(100)-oriented Ti2CSi surface [Pmn2_1, No. 31], film thickness 8.9 Å by r²SCAN+rVV10 → density of states within about 0.2 eV of the Fermi level 0.399 states/eV per atom
In2Pt, thin (111)-oriented layer, approximately 15 Å thick by LDA → density of states within about 0.2 eV of the Fermi level 0.404 states/eV per atom
(11-20)-oriented NiFe surface [P-6m2, No. 187], film thickness 8.8 Å by vdW-DF-C09 → density of states within about 0.2 eV of the Fermi level 1.027 states/eV per atom, spin polarisation near the Fermi level -60.94 %, largest spin moment on one atom 3.110 μB
Pt2CoFe [Pmmm, No. 47] by PBE (remark: doubtful: the run may have ended in a false, metastable or unconverged electronic or spin state) → density of states within about 0.2 eV of the Fermi level 1.772 states/eV per atom, mean Fermi velocity 2.245 10⁵ m/s, spin polarisation near the Fermi level -6.95 %, largest spin moment on one atom 1.883 μB
3R-TaS2 [R3m, No. 160] by WC → density of states within about 0.2 eV of the Fermi level 0.732 states/eV per atom, mean Fermi velocity 2.801 10⁵ m/s
Ir6Ru [C2/m, No. 12] by PBEsol → density of states within about 0.2 eV of the Fermi level 0.893 states/eV per atom
(0001)-oriented In surface [P6_3/mmc, No. 194], film thickness 8.3 Å by PBE → density of states within about 0.2 eV of the Fermi level 0.572 states/eV per atom
(100)-oriented NiCoSi4 surface [C2/m, No. 12], film thickness 6.2 Å by r²SCAN+rVV10 (remark: doubtful: the k-mesh, or the interpolation on it, may be too coarse) → density of states within about 0.2 eV of the Fermi level 0.222 states/eV per atom
(100)-oriented Pd2SrAs2 surface [I4/mmm, No. 139], film thickness 8.9 Å by PBE → density of states within about 0.2 eV of the Fermi level 0.422 states/eV per atom
δ′-Ti2N by LDA → density of states within about 0.2 eV of the Fermi level 0.421 states/eV per atom
PtNi3 [C2/c], (001) surface, 3.7 Å film by LDA → density of states within about 0.2 eV of the Fermi level 1.844 states/eV per atom, spin polarisation near the Fermi level -74.34 %, largest spin moment on one atom 0.804 μB
PdNb2S6 [C2/m] by LDA → density of states within about 0.2 eV of the Fermi level 0.167 states/eV per atom
MoC, (11-20) film, about 7 Å thick by PBE → density of states within about 0.2 eV of the Fermi level 0.446 states/eV per atom
ordered Hf0.5Zr0.5C [P4/mmm, No. 123] by rev-vdW-DF2 → density of states within about 0.2 eV of the Fermi level 0.136 states/eV per atom
ordered PtGe0.5Si0.5, thin (100)-oriented layer, thickness ≈ 7 Å, indices referred to the ordered cell, Pb substituted for the outermost Ge by PBE → density of states within about 0.2 eV of the Fermi level 0.389 states/eV per atom
B20 NiSi [P213] by LDA → density of states within about 0.2 eV of the Fermi level 0.330 states/eV per atom